Simulation summary

Within r²SCAN+D3(BJ)-ATM, MgB2S4(101) surface (I4/m) (film thickness 12.3 Å) is found to have an EA of 3.6 eV.

Within TM, Co2InAg3Cu4 (Amm2) is found to have a calculated energy gap of 0.0 eV.